Within HSE06, Li2Be(CO3)2 (#1) is found to have a calculated band gap of 6.5 eV.